{"formula": "copper indium aluminum oxide Cu₂InAlO₄", "sg": "P-3m1", "xc": "DFT-HSE06", "computed band gap Eg [eV]": 2.1}
{"formula": "Cu3Sn2Bi", "sg": "P-3m1", "xc": "DFT-PBEsol", "B0 [GPa]": 81}
{"formula": "Ge2 N4 Si1", "sg": "Cc", "case": "V_Si×, 28-atom cell, from the pure elements", "xc": "DFT-PBEsol", "formation enthalpy [eV]": 10.4}
{"formula": "intermetallic MnFeNi(110)", "sg": "I4mm", "case": "5.2 Å film", "xc": "DFT-PBEsol", "density of states N(E) averaged over approximately EF ± 0.2 eV [states/eV per atom]": 1.175, "near-EF spin polarization [%]": -31.84, "largest single-site spin moment (m_max) [μB]": 3.703}
{"formula": "magnesium vanadium oxide MgV₂O₆", "sg": "C2/m", "xc": "DFT-PBEsol", "ΔEf [eV/atom]": -2.5, "measured": "formation enthalpy -2202 kJ/mol (298 K)"}
{"formula": "barium yttrium copper oxide Ba₂YCu₃O₈", "sg": "P4/mmm", "case": "S_O (site 1 of 3), 12.5% S", "xc": "DFT-PBEsol", "density of states N(E) averaged over approximately EF ± 0.4 eV [states/eV per atom]": 0.593}
{"formula": "nickel lead phosphide NiPb₃P₄", "sg": "I-42m", "case": "(100) surface, 8.9 Å film", "xc": "DFT-r2SCAN", "computed band gap Eg [eV]": 0.0}
{"formula": "wolframite-type MgWO4", "sg": "P2/c", "case": "(001) surface, 7.4 Å film", "xc": "DFT-PBEsol", "VBM depth below vacuum [eV]": 6.9}
{"formula": "HfZr3O8", "sg": "Immm", "case": "neutral O vacancy (site 3 of 3), 24-atom cell", "xc": "HSE06@PBE", "computed largest energy gap near the Fermi level [eV]": 3.381, "computed energy separation between the highest filled and lowest empty states [eV]": 1.652}
{"formula": "molybdenum nitride MoN₂", "sg": "P6₃/mmc", "case": "Ta_Mo, 1 in 8", "xc": "DFT-PBEsol", "computed largest energy gap near the Fermi level [eV]": 0.838, "computed energy separation between the highest filled and lowest empty states [eV]": 0.000}
{"formula": "K3 Na1 O6 Te2", "sg": "P-3", "xc": "r2SCAN+D3(BJ)", "volume per atom [Å³ per atom]": 18}
{"formula": "copper chloride CuCl", "sg": "P4₂/ncm", "case": "sheet, 2 layers", "xc": "DFT-HSE06", "VBM depth below vacuum [eV]": 6.8}
{"formula": "rutile TiO2", "sg": "P42/mnm", "case": "neutral O vacancy, 24-atom cell", "xc": "GFN1-xTB (tight binding)", "computed largest energy gap near the Fermi level [eV]": 1.915, "computed energy separation between the highest filled and lowest empty states [eV]": 0.000, "measured": "undoped TiO2 (rutile, P42/mnm): band gap 3.0 eV"}
{"formula": "SrSnS2", "sg": "P21/c", "xc": "DFT-r2SCAN", "computed smallest direct gap [eV]": 1.743}
{"formula": "Al3 As3 Ga1 Sb1", "sg": "R3m", "xc": "DFT-PBEsol", "mass per unit volume [g/cm³]": 4.235, "⟨dNN⟩ [Å]": 2.494, "cell parameter a [Å]": 8.202, "c lattice constant [Å]": 10.04, "mean bond length at the Sb site for 4-fold coordination [Å]": 2.602, "mean bond length at the As site for 4-fold coordination [Å]": 2.482}
{"formula": "cobalt antimonide Co₂Sb", "sg": "P4/nmm", "case": "Oᵢ×, 24-atom cell, Co-rich", "xc": "AM05", "remark": "doubtful: it includes the strain energy of another functional's geometry", "formation enthalpy [eV]": 1.1}
{"formula": "Cd5 S2 Se2 Te1", "sg": "I-4m2", "xc": "DFT-PBE", "remark": "doubtful", "directionally averaged hole effective mass (harmonic mean) [m₀]": 0.239}
{"formula": "intermetallic Fe₈CoNi₇", "sg": "P2/m", "case": "Cu_Ni (site 4 of 5), 7.14% Cu", "xc": "DFT-PBEsol", "cell parameter a [Å]": 4.303, "length of lattice vector b [Å]": 4.953, "c lattice constant [Å]": 8.218, "doped-site bond distance d_avg, averaged over the 12 nearest neighbours [Å]": 2.490, "volume change per atom [%]": 0.382}
{"formula": "Co1 Mn1 Se1 Te1", "sg": "P3m1", "xc": "DFT (LDA)", "density of states N(E) averaged over approximately EF ± 0.2 eV [states/eV per atom]": 1.032, "mean magnitude of the group velocity on the Fermi surface [10⁵ m/s]": 2.551, "near-EF spin polarization [%]": -39.05, "largest single-site spin moment (m_max) [μB]": 3.812}
{"formula": "alpha-Ti(0001)", "case": "6.8 Å film", "xc": "DFT (LDA)", "⟨dNN⟩ [Å]": 2.731, "slab thickness d between the centres of the outermost atoms [Å]": 4.349, "minimum distance between any two atoms [Å]": 2.731}
{"formula": "scandium chromium carbide ScCrC₂", "sg": "P6₃/mmc", "case": "(11-20) surface, 6.5 Å film", "xc": "MACE-MPA-0 (machine-learned potential)", "E_surf [J/m2]": 2.4}
{"formula": "intermetallic InBi(100)", "sg": "P4/nmm", "case": "12.4 Å film", "xc": "DFT-PBEsol", "remark": "doubtful: it includes the strain energy of another functional's geometry", "E_surf [J/m2]": 0.5}
{"formula": "intermetallic Ta₃WMo₂(010)", "sg": "Amm2", "case": "6.4 Å film", "xc": "DFT-r2SCAN", "electron work function [eV]": 3.9}
{"formula": "potassium niobium hydride KNbH₃", "sg": "R-3m", "case": "under -1% of biaxial strain in the (111) plane (on the ordered crystal's own axes)", "xc": "DFT-PBE", "computed energy separation between the highest filled and lowest empty states [eV]": 0.000}
{"formula": "Ga4 N3 P1", "sg": "P3m1", "xc": "DFT-PBE", "density of states N(E) averaged over approximately EF ± 0.4 eV [states/eV per atom]": 0.059}
{"formula": "SnGeO4", "sg": "Cmmm", "case": "(100) surface, 9.7 Å film", "xc": "MACE-MPA-0 (machine-learned potential)", "E_surf [J/m2]": 1.0}
{"formula": "Ge1 Pt2 Si1(100)", "sg": "Pmn2₁", "case": "5.4 Å film", "xc": "PET-OMat-S (machine-learned potential)", "E_surf [J/m2]": 1.2}
{"formula": "molybdenum chromium carbide MoCrC₂", "sg": "P-3m1", "xc": "DFT-PBEsol", "elastic Debye temperature θD [K]": 879.2}
{"formula": "scandium titanium nitride ScTiN₂", "sg": "Pmmn", "case": "V_N× (next to 2 Sc and 4 Ti), 32-atom cell", "xc": "DFT-PBE", "density of states N(E) averaged over approximately EF ± 0.4 eV [states/eV per atom]": 0.326}
{"formula": "Ti2VN3", "sg": "I4/mmm", "case": "Co substituting for V, 1 in 5", "xc": "PET-OMat-S (machine-learned potential)", "substitution energy E_sub [eV]": 2.3}
{"formula": "epsilon-MoO₃", "case": "sheet, 2 layers", "xc": "vdW-DF2", "electron effective mass m* [m₀]": 0.72}
{"formula": "intermetallic TiAu₄(110)", "sg": "I4/m", "case": "13.7 Å film", "xc": "WC", "density of states N(E) averaged over approximately EF ± 0.2 eV [states/eV per atom]": 0.546}